First-principles data

Li₃TeF (Pm3̄m)
functional: WC
VRH shear modulus G: 35.13 GPa
Young's modulus E in the Hill approximation: 83.68 GPa
C11: 85.90 GPa
C12: 24.78 GPa
C44: 38.55 GPa
polycrystalline Poisson's ratio ν (Hill average): 0.191

Sr₂Cu₂HfSe₅ (C2/m), cobalt incorporated on the copper sublattice (Co_Cu), Co doping level: 16.7%
functional: vdW-DF-cx
net magnetic moment of the simulation cell (spin only): 2 μB
largest on-site spin moment: 1.820 μB

Mg₄Y₅Ag (P4/mmm), neutral yttrium-site vacancy (V_Y) (site 2 of 3), supercell of 40 atoms
functional: HSE06
DOS near EF (about ±0.4 eV): 0.790 states/eV per atom

Sc5MoN6 (C2/m)
functional: PBEsol
atomic volume: 10.7 Å^3/atom

AgSn₂Bi(001) (Cmcm), 8.5 Å thick
functional: HSE06
remark: doubtful: it includes the strain energy of another functional's geometry
surface energy: 0.47 J/m^2

ordered Hf₀.₈Zr₀.₂S₁.₆Te₀.₄ (C2/m), isolated sheet, 2-layer stack
functional: HSE06+D3
conduction band minimum below the vacuum level: 4.86 eV

K₃NiO₂(100) (P4₂/mnm), 9.0 Å thick
functional: PBEsol+DMFT
largest persistent d-electron local moment in the paramagnet: 1.044 μB
maximum instantaneous local moment of a d shell: 1.211 μB

Ta₂Mo₂CN(101̄0) (P3̄m1), 13.4 Å thick
functional: r²SCAN+SOC
surface energy: 3.09 J/m^2

Hf₃S₃Se₂Te, neutral sulfur antisite on the selenium site (S_Se) in a sheet, supercell of 36 atoms
functional: HSEsol
calculated largest spacing between adjacent energy levels near the Fermi level: 1.262 eV
calculated HOMO-LUMO gap: 1.262 eV

Cs₂MgCrH₆ (P3̄m1)
functional: SCAN+rVV10
largest on-site spin moment: 1.987 μB

CaMgLaAg(110) (P4mm), 8.0 Å thick
functional: r2SCAN
mean nearest-neighbour distance: 3.192 Å
height difference between the highest and lowest nuclei in the film: 5.417 Å
minimum atomic pair distance r_min: 3.037 Å

NbGe(001) (P2₁3), 7.6 Å thick
functional: OFR2
DOS near EF (about ±0.2 eV): 0.609 states/eV per atom

MgY2HfO6 (R3), P substituting for O (site 1 of 2), 1 in 24
functional: HSE06
calculated largest spacing between adjacent energy levels near the Fermi level: 2.544 eV
calculated HOMO-LUMO gap: 1.966 eV
net magnetic moment of the simulation cell (spin only): 1 μB
largest on-site spin moment: 0.409 μB

RuNi₃Si₈ (Fmmm)
functional: LDA
DOS near EF (about ±0.4 eV): 0.231 states/eV per atom

WRh₂Co, slab model of the (100) surface, thickness ≈ 8 Å, indexed as {0001} in the underlying hexagonal cell, Cu substituted for the outermost Co
functional: HISS
calculated bandgap energy: 0.00 eV

CaHf₂Ir₂ (Fmmm)
functional: PBEsol
atomic volume: 21.5 Å^3/atom